Computed values

According to DFT (r2SCAN), monoclinic lanthanum copper phosphide (LaCu3P2) (C2/m, monoclinic) has a resistivity times mean free path along worst axis of 132 ×10⁻¹⁶ Ω m².
At the DFT (r2SCAN) level, orthorhombic V-Pd-Pt compound V2PdPt3 (Cmmm, orthorhombic) shows a resistivity times mean free path along worst axis of 18.9 ×10⁻¹⁶ Ω m².
At the DFT (r2SCAN) level, hexagonal Sc10Ge3Sb3 (P-62m, hexagonal) shows a resistivity times mean free path along worst axis of 27.9 ×10⁻¹⁶ Ω m².
According to DFT (r2SCAN), orthorhombic Ti-Rh-Al compound Ti5Rh6Al (Immm, orthorhombic) has a resistivity times mean free path along worst axis of 36.5 ×10⁻¹⁶ Ω m².
At the r²SCAN+rVV10 level, hexagonal nickel tin telluride (Ni2SnTe2) (P6_3/mmc, hexagonal) shows a resistivity times mean free path along worst axis of 32.4 ×10⁻¹⁶ Ω m².
At the DFT (r2SCAN) level, Fe3GaAl2 (Pmmm) shows a resistivity times mean free path along worst axis of 31.6 ×10⁻¹⁶ Ω m².
At the DFT (r2SCAN) level, orthorhombic Ni-Pt compound Ni3Pt (Imm2, orthorhombic) shows a resistivity times mean free path along worst axis of 11.2 ×10⁻¹⁶ Ω m² and a spin polarisation of current of 52 %.
At the DFT (r2SCAN) level, FeCuZn3 (P21/m) shows a resistivity times mean free path along worst axis of 29.1 ×10⁻¹⁶ Ω m².
According to DFT (r2SCAN), monoclinic yttrium tungsten zinc carbide (Y4W2Zn3C3) (C2/c, monoclinic) has a resistivity times mean free path along worst axis of 53.1 ×10⁻¹⁶ Ω m².
According to DFT (r2SCAN), tetragonal Sr-Pt-Zn-Sn compound Sr2Pt3Zn4Sn (P-4m2, tetragonal) has a resistivity times mean free path along worst axis of 46.9 ×10⁻¹⁶ Ω m².
According to DFT (r2SCAN), orthorhombic scandium cobalt germanide (Sc3Co2Ge3) (Cmcm, orthorhombic) has a resistivity times mean free path along worst axis of 108 ×10⁻¹⁶ Ω m².
At the DFT (r2SCAN) level, tetragonal Hf-Ir-Al compound HfIr3Al2 (P4/mmm, tetragonal) shows a resistivity times mean free path along worst axis of 14.6 ×10⁻¹⁶ Ω m².